Calculated properties

PBEsol gives NaLiFe2F6 [Amm2, #38] a heat of formation of -2.2 eV/atom.
LDA predicts that Ge2Sb4Se3Te5 [R3m, #160] has a heat of formation of -0.2 eV/atom.
PBEsol predicts that Ba2ZrTe4 [I4/mmm, #139] has a heat of formation of -1.3 eV/atom.
r2SCAN gives MgGa2C2 [P-6m2, #187] a heat of formation of 0.7 eV/atom.
LDA predicts that ordered InSe0.5S0.5 [Cm, #8] (remark: doubtful: it includes the strain energy of another functional's geometry) has a heat of formation of -0.5 eV/atom.
PET-OMat-S (machine-learned potential) gives ordered Si0.5Ge0.5 [Cm, #8] a heat of formation of 0.0 eV/atom.
MACE-MPA-0 (machine-learned potential) gives CaMnSi [P4/nmm, #129] (remark: doubtful: it relaxed to a cell whose proportions differ from the given one's by over 8%) a heat of formation of -0.4 eV/atom.
WC gives LiBiHf2O6 [P4/mmm, #123] (remark: doubtful: it includes the strain energy of another functional's geometry) a heat of formation of -2.6 eV/atom.
PBE predicts that Ag2CuSb [Pmm2] has a heat of formation of 0.1 eV/atom.
PBEsol predicts that Hg2BrI [I4mm] has a heat of formation of -0.4 eV/atom.
revTPSS predicts that Cd6HgTe7 [R3m, #160] (remark: doubtful: it includes the strain energy of another functional's geometry) has a heat of formation of -0.3 eV/atom.
LDA predicts that Ti4CdSnC2 [P-6m2, #187] has a heat of formation of -0.7 eV/atom.
r2SCAN gives Te3O4 [Pmmm, #47] (remark: doubtful: it includes the strain energy of another functional's geometry) a heat of formation of -0.5 eV/atom.
PBE gives ScAl3O6 [R3, #146] a heat of formation of -3.1 eV/atom.
r²SCAN+rVV10 gives half-Heusler NbFeSb a heat of formation of -0.3 eV/atom.
RPBE predicts that SnZnTe2 [I4/mcm] has a heat of formation of 0.1 eV/atom.